Computed values

* rhombohedral ZnGa<sub>2</sub>S<sub>4</sub> (zinc thiogallate) (R3m): HSE06 calculated band gap 0.61 eV
* monoclinic Zr<sub>2</sub>W<sub>3</sub>B<sub>3</sub> (zirconium tungsten boride) (C2/m), NSP calculation: r2SCAN density 12.06 g/cm³, cohesive energy 7.28 eV/atom, states at Fermi level 0.304 per eV per atom